Simulation summary

At the AM05 level, scandium niobate (ScNbO4) (Cmmm) shows a volume of 12 Å³/atom. According to r2SCAN, Cd replacing Bi in BiAl2Pd9 (P4/mmm) (1 in 4) (remark: doubtful: the result may have an error that comes from the set-up or the analysis) has a mean distance from the doped site to its 12 nearest neighbours of 2.843 Å. According to sX-LDA, the (001) surface of HfGeO4 (P21212) (11.0 Å film) has an electron affinity of 2.2 eV. At the r2SCAN level, Si substituting for Ga in θ-CuGa2 (P4/mmm) (6.25% Si) shows a lattice constant a of 2.815 Å, a lattice constant c of 5.731 Å, a mean distance from the doped site to its 9 nearest neighbours of 2.634 Å and a change in volume per atom of -0.273 %. According to LDA, neutral interstitial He in HgLiKF6 (P312) (27-atom cell, from the pure elements) (remark: doubtful: it includes the strain energy of another functional's geometry) has a formation energy of 0.0 eV. At the DD-r2SCANH level, Bi replacing Ga in wurtzite gallium arsenide (P6_3mc) (1 in 18) shows a calculated widest gap near the Fermi level of 0.510 eV and a calculated gap between filled and empty levels of 0.510 eV. When undoped GaAs (zincblende, F-43m) is measured, the band gap is 1.42 eV (298 K). According to HSE06, AlRu2La2 (C2/c) has a formation energy of -0.5 eV/atom. According to optB88-vdW, a (100) slab of PdCoP (P4/nmm) (8.9 Å film) has a work function of 4.9 eV. According to r2SCAN, Al replacing vanadium (9-fold site) in V3SrO7 (Pmmn) (1 in 12) has a net spin moment of the cell of 10 μB and a largest spin moment on one atom of 0.763 μB. According to HSE06+D3(BJ), a neutral Te antisite on the Pt site (site 3 of 4) in Pt4TiSe8Te2 (P3m1) (45-atom cell) has a net spin moment of the cell of 0.277 μB and a largest spin moment on one atom of 0.124 μB. At the PET-MAD-S 1.6 (machine-learned potential) level, TiVSn (I4/mmm) shows a bulk modulus of 111 GPa. According to LDA, an ultrathin sheet of CaPS3 (R-3) (4 layers) has an electron affinity of 4.3 eV.